Simulation summary

| Compound | Space group | Case | Theory | Remark | Electron affinity χ [eV] |
|---|---|---|---|---|---|
| Pb3Sn2Se2Te3 | C2/m | (100) surface, 19.1 Å film | DFT-LDA | - | 4.39 |
| CoCaNaH6 | F-43m | (110) surface, 7.3 Å film | DFT (r2SCAN) | - | 2.57 |
| Ga2In3P5 | I-4m2 | (100) surface, 4.0 Å film | DFT (r2SCAN) | - | 3.84 |
| Na5H4F | C2/m | (100) surface, 9.7 Å film | optB88-vdW | - | 1.95 |
| BiSb3SeTe5 | Cm | 2D slab, 2 layers | r2SCAN+D4 | doubtful | 4.20 |
| CaOCl | C2/m | sheet, 1 layer | v2-sregTM | - | 4.14 |
| GaFrS2 | C2/c | (100) surface, 10.3 Å film | hybrid DFT (HSE06) | - | 2.28 |
| PtBaTe | P63/mmc | (11-20) surface, 4.6 Å film | MGGAC | - | 2.73 |